{"formula": "Pt5Ge", "sg": "P-1", "xc": "HSE06", "DOS within ~0.4 eV of EF [states/eV per atom]": 0.571}